| crystal | space group | theory | computed direct bandgap E<sub>g</sub>,dir (G0W0 with SOC) [eV] | computed offset of the smallest direct gap above the band gap in G0W0 with SOC [eV] |
|---|---|---|---|---|
| Bi3O3(OH)F2 | P1 | G₀W₀@r2SCAN (with r2SCAN's spin-orbit coupling added) | 4.48 | 0.12 |
| Mg<sub>3</sub>OsH<sub>6</sub> | No. 38 | G₀W₀@r2SCAN (with r2SCAN's spin-orbit coupling added) | 3.16 | 0.68 |
| NaBS<sub>2</sub>O<sub>8</sub> | No. 81 | G₀W₀@r2SCAN (without spin-orbit coupling, for such light atoms) | 10.18 | 0.18 |
| LuRhO<sub>3</sub> perovskite | - | G₀W₀@r2SCAN (with r2SCAN's spin-orbit coupling added) | 2.34 | 0.06 |
| BaAlBO4 | Pna21 | G₀W₀@r2SCAN (with r2SCAN's spin-orbit coupling added) | 7.20 | 0.00 |
| Rb2NaTlCl6 | Fm-3m | G₀W₀@r2SCAN (with r2SCAN's spin-orbit coupling added) | 4.62 | 0.02 |
| BaTa<sub>2</sub>O<sub>6</sub> | No. 162 | G₀W₀@r2SCAN (with r2SCAN's spin-orbit coupling added) | 6.73 | 0.17 |
| BiCdO<sub>2</sub>Cl | No. 11 | G₀W₀@r2SCAN (with r2SCAN's spin-orbit coupling added) | 4.63 | 0.08 |
| TlCd2Se3 | P1 | G₀W₀@r2SCAN (with r2SCAN's spin-orbit coupling added) | 2.10 | 0.07 |
| LuMg2TaN4 | C2 | G₀W₀@r2SCAN (with r2SCAN's spin-orbit coupling added) | 2.32 | 0.82 |
| HgIBr | Cmc21 | G₀W₀@r2SCAN (with r2SCAN's spin-orbit coupling added) | 3.42 | 0.00 |
| CsYTe<sub>2</sub> | No. 194 | G₀W₀@r2SCAN (with r2SCAN's spin-orbit coupling added) | 3.11 | 0.75 |
| LuOCl | C2/m | G₀W₀@r2SCAN (with r2SCAN's spin-orbit coupling added) | 6.71 | 0.02 |
| RbLaSe<sub>2</sub> | No. 166 | G₀W₀@r2SCAN (with r2SCAN's spin-orbit coupling added) | 3.89 | 0.41 |
| Se2S10 | Pnnm | G₀W₀@r2SCAN (with r2SCAN's spin-orbit coupling added) | 3.62 | 0.20 |
| K2PdTe2 | Immm | G₀W₀@r2SCAN (with r2SCAN's spin-orbit coupling added) | 2.11 | 0.79 |